Simulation summary

gamma-CsPbI₃ by r2SCAN => mean electron effective mass 0.54 m_e
Ta2MoAlN2 in P4/nmm by HSE06 => density of states within about 0.4 eV of the Fermi level 0.234 states/eV per atom
ordered Cd₀.₆₂₅Hg₀.₃₇₅Te in P-4, No. 81, S_Te center (next to 2 Cd and 2 Hg), 12.5% S-doped by HSE06 => theoretical widest gap near the Fermi level 0.870 eV, theoretical gap between filled and empty levels 0.870 eV
Fe₆Co₅Pd in P-3m1, No. 164, Ir_Co center (site 3 of 3), substitution level 1/15 by HISS (remark: doubtful: the cells may be in different spin or electronic states, so their differences needn't come from the stated change) => density of states within about 0.4 eV of the Fermi level 0.176 states/eV per atom, spin polarisation near the Fermi level 22.86 %, net spin moment of the cell 86.94 μB, largest spin moment on one atom 3.497 μB
Ga2Al3P5 in Cm by HSE06 => theoretical band gap 2.28 eV
ordered Hf₀.₇₅Zr₀.₂₅O₂ in P-42m, No. 111 by r2SCAN => theoretical widest gap near the Fermi level 5.010 eV, theoretical gap between filled and empty levels 5.010 eV
HgCN₂ in P2₁/c, No. 14, Au_Hg center, substitution level 1/8 by rev-vdW-DF2 (remark: doubtful) => net spin moment of the cell 0.363 μB, largest spin moment on one atom 0.079 μB
Ti₃Ru₂Pt(101) slab in P4/mmm, No. 123, 11.7 Å thick layer by r2SCAN => surface energy 2.49 J/m2